Crystal, Symmetry, Case, Functional, Remark, Result
cubic OsSi, Pm-3m, "freestanding [100]-oriented nanowire, 0.47 nm in diameter,, wire stoichiometry Os2Si2, 4 atoms in the 1D unit cell, temperature 300 K, axial current flow", DFT (r2SCAN), "not checked against measurements; magnetic here, unlike the bulk, perhaps spuriously; another spin state competes", ballistic conductance G_b 3.21 G₀; Sharvin conductance per unit cross section G_Sh/A 1.44 ×10¹⁵ S/m²; ratio of ballistic conductance per cross-sectional area to that of the bulk 3.32; ratio of electrical conductivity to that of the bulk for a common constant relaxation time 1.87; ratio of majority-spin to total ballistic conductance 53 %
zircon (ZrSiO4), -, "oxygen vacancy neighboring nitrogen incorporated on the oxygen sublattice, charge +2, spin 1/2, about Cs symmetry, nucleus: O with 1 Si at 1.63 Å and 2 Zr at 2.15 to 2.21 Å, 2.97 Å from the atom with the most spin, mean of 2 alike", PBEsol on HSE06 geometries, "the sign means little, as η is near 1", C_Q(¹⁷O) -2.34 MHz
N2H4 on Rh(100), -, -, rev-vdW-DF2, -, ΔZPE_ads 0.08 eV; total net Bader charge summed over the adsorbate atoms 0.24 e; work function change upon adsorption at one adsorbate per 1.16 nm² -1.25 eV; harmonic ν_max of the adsorbate 3354 cm-1
wurtzite GaN, -, "ruthenium incorporated on the gallium sublattice, charge +2, spin 1/2, about Cs symmetry, nucleus: Ga with 4 N at 1.92 to 2.02 Å, 3.24 Å from the atom with the most spin, mean of 2 alike", hybrid DFT (HSE06), the isotropic part lacks core polarization, gallium-69 hyperfine parameter along the principal axis of weakest coupling 2.48 MHz; ⁶⁹Ga principal hyperfine coupling constant (second largest in magnitude) 3.00 MHz; largest-magnitude principal value of the ⁶⁹Ga hyperfine tensor 8.11 MHz
zinc-blende InP, F-43m, "phosphorus-on-indium antisite neighboring cadmium incorporated on the indium sublattice, charge -1, C1 symmetry, local vibrational mode: the 2nd highest of 10", DFT (r2SCAN), -, fraction of the mode's kinetic energy localized on the defect's P atom 0.51; fraction of the mode's kinetic energy on one P atom 2.26 Å from the defect P atom 0.18; fraction of the mode's kinetic energy on one P atom 2.28 Å from the defect P atom 0.18; fraction of the mode's kinetic energy on one P atom 2.23 Å from the defect P atom 0.09; displacement angle θ relative to ⟨110⟩ (defect P) 19 degrees
reaction AlH(CH3)2* → Al(CH3)2* + H* on Al-terminated θ-CuAl2(001) precovered with 2.2 hfac per nm², -, "1.83 nm² cell, hfac: hexafluoroacetylacetonate", RPBE//rev-vdW-DF2, the layer has a lower arrangement that the search missed; counts from the reactant's rearranged layer; the search may have missed a lower arrangement of the layer; the clean surface's cell may differ in width, "change in transition-state energy from the clean surface, with both energies relative to the gas 0.83 eV"
BAs (F-43m) with a substitutional cadmium concentration of 1.1×10²¹ cm⁻³ (3.12% of the boron sublattice), -, "non-SOC calculation, ordered array of neutral impurities, host at its undoped r2SCAN lattice constants", TASK on r2SCAN geometries, the same calculation in HSE06 missed its lab check, rigid-band m*_opt of the dopant-free host at matched hole concentration 0.311 m_0; bare plasma frequency ω_p of the pristine host under rigid-band p-type doping to the same carrier density 2.25 eV
amorphous In-Zn-O with In:Zn = 1:2, -, "Zn atom (with a share of the trapped electrons; neighbours O at 2.00, 2.08 and 2.24 Å; nearest metal Zn at 2.44 Å; 1.53 Å from the defect) at an O vacancy (charge 0; the missing O was bonded to 3 Zn; nearest metals Zn at 1.5 Å, Zn at 1.7 Å, Zn at 1.7 Å, Zn at 2.9 Å and Zn at 3.2 Å)", r2SCAN ΔSCF, not checked against measurements; a learned potential made the glass, Zn 2p core-level binding energy shift relative to the Zn average in the defect-free film 0.35 eV
surface reaction HCHO* → HCO* + H* over Ru(0001) at a Me-amd coverage of 3.1 per nm², -, "1.59 nm² cell, Me-amd: N,N'-dimethylacetamidinate", optB88-vdW//rev-vdW-DF2, the same calculation in rev-vdW-DF2 missed its lab check on clean surfaces' barriers, activation energy from the adsorbed reactant 0.07 eV
monoclinic ZrO2, P21/c, "titanium incorporated on the zirconium sublattice neighboring carbon incorporated on the oxygen sublattice, charge -1, spin 1/2, on the O site with 4 Zr at a mean 2.21 Å, about C1 symmetry, nucleus: Zr with 6 O at 2.04 to 2.30 Å and 1 C at 2.35 Å, 2.35 Å from the atom with the most spin", DD-PBE0 on HSE06 geometries, hardly checked against measurements for such a metal; this charge is never the stable one; the isotropic part is numerically unsure by about 3 MHz; the isotropic part lacks core polarization, ⁹¹Zr isotropic hyperfine coupling constant -69.6 MHz
dissociation of MoOCl4* into MoCl4* and O* on the Si-terminated (112) surface of tetragonal MoSi2 precovered with 16.9 Si/nm², -, supercell area of 1.24 nm², RPBE//rev-vdW-DF2, "the surface itself rearranges; the layer rearranges into a lower form than its reference; the layer has a lower arrangement that the search missed; counts from the reactant's rearranged layer; only an estimate, as no saddle converged", activation energy from the adsorbed reactant 0.06 eV; reverse E_a relative to isolated adsorbed products 1.41 eV
pre-reaction complex of the gas-phase protolysis MoH3Cl + H2 → MoH4 + HCl, -, 2S+1 = 3, ωB97X-D3(BJ), -, interatomic distance R(Mo-Cl) for the bond cleaved during the reaction 2.25 Å; Mayer bond order (MBO) of the Mo–Cl bond cleaved during the reaction 1.02; scissile H–H bond distance 0.81 Å; Mayer bond index of the scissile H–H bond 0.67; Mo–H distance (bond formed in the reaction) 1.93 Å; Mo-H Mayer bond order (bond formed by the reaction) 0.28